Simulation summary

Compound  Theory  Valence offset (film less substrate) [eV]  Conduction offset (film less substrate) [eV]
Pnma MoO3(100) on R-3m KLaS2(10-14)  r²SCAN+rVV10 with HSE06 band edges  -2.51  -2.75
P21/c Ca3WO6(010) on Fm-3m KF(100)  r²SCAN+rVV10 with HSE06 band edges  2.43  -1.35
R-3m MgAl2Se4(0001) on P63/mmc MoSe2(0001)  r²SCAN+rVV10 with HSE06 band edges  -0.0321  0.525
P4mm BaTiO3(110) on Fm-3m HfO2(110)  r²SCAN+rVV10 with HSE06 band edges  -0.305  -2.45